Computed values

BaMg2Ga4Al (R-3m) by r²SCAN -> hyperbolic window width 0.00 eV, average imaginary part of the interband relative permittivity (800–2500 nm) 62
KNiPaO4 (Imma) by r2SCAN+U -> effective mass of holes in the c direction 6.2 m₀, m*_h,a 12 m₀
MoO3 (Cmcm) by r²SCAN -> Pugh's ductility index (B/G) 2.07, P-wave velocity V_P 6.35 km s⁻¹, speed of sound (transverse waves) 3.45 km s⁻¹, average sound velocity 3.85 km s⁻¹, θ_Debye 472 K, minimum lattice thermal conductivity κ_min 1.3 W m⁻¹ K⁻¹ [experiment: MoO3 (Pnma): Debye temperature = 340 K (calorimetric, specific heat)]
Mg5ZrAg4 (P4/mmm) by r²SCAN -> modulus of elasticity in shear 35.8 GPa, Young's modulus E 91.9 GPa, Poisson's ratio 0.28, volumetric mass density 5.64 g/cc, bulk modulus (K) 70.3 GPa, elastic anisotropy (universal index) 1.5
TiSnBi (Fddd), 119Sn Mössbauer spectrum by r²SCAN -> Sn isomer shift δ (vs. CaSnO3 or SnO2) 2.27 mm/s, Sn quadrupole splitting 2.22 mm/s, electric field gradient V_zz at Sn -25.8 ×10²¹ V/m², asymmetry parameter of the electric field gradient at Sn 0.49
CsAuBr4 (C2/c) by r2SCAN+rVV10 -> mean Bader charge on cesium atoms 0.85 e, mean Bader charge on gold atoms 0.53 e, mean Bader charge on bromine atoms -0.34 e
BaPd2Sb (Pmmn) by r2SCAN+rVV10 -> number of 5p electrons per barium atom in filled states 6.0, mean energy of the filled barium 5p states measured from the Fermi level -13.93 eV, number of 4d electrons per palladium atom in filled states 9.5, mean energy of the filled palladium 4d states measured from the Fermi level -3.02 eV, number of 5s electrons per antimony atom in filled states 1.6, mean energy of the filled antimony 5s states measured from the Fermi level -9.94 eV
half-Heusler YPtBi by r2SCAN+rVV10 -> C_abs/V of a small sphere in water (400–700 nm) 11 μm²/μm³, C_abs/V of a small sphere in water (700–1350 nm) 2.4 μm²/μm³